H2O adsorbed on the Rh(111) surface precovered with 3.0 × 10^14 CH2CHCH2/cm², surface cell area 1.01 nm² | optB88-vdW//rev-vdW-DF2 (remark: the same calculation in rev-vdW-DF2 missed its lab check on clean surfaces; it binds differently on the clean surface) | ΔE_ads relative to the clean surface (positive = weaker adsorption) 0.13 eV
H2 adsorbed on the Mo(110) surface precovered with 12.5 × 10^14 NH/cm², surface cell area 1.12 nm² | r²SCAN+rVV10//rev-vdW-DF2 (remark: the same calculation in rev-vdW-DF2 missed its lab check on clean surfaces; it may split as it lands; it binds differently on the clean surface) | ΔE_ads relative to the clean surface (positive = weaker adsorption) 0.38 eV
single I atom on the Ru(0001) surface bearing 1.9 CH3C5H4 per nm², surface cell area 1.59 nm² | r²SCAN+rVV10//rev-vdW-DF2 (remark: the same calculation in rev-vdW-DF2 missed its lab check on clean surfaces; the clean surface's cell may differ in width) | ΔE_ads relative to the clean surface (positive = weaker adsorption) 0.02 eV
COOH adsorbed on the Ir(111) surface with 1.9 preadsorbed Cp ligands per nm², surface cell area 1.61 nm² | RPBE//rev-vdW-DF2 (remark: the same calculation in rev-vdW-DF2 missed its lab check on clean surfaces; the layer has a lower arrangement that the search missed; the clean surface's cell may differ in width) | ΔE_ads relative to the clean surface (positive = weaker adsorption) 0.12 eV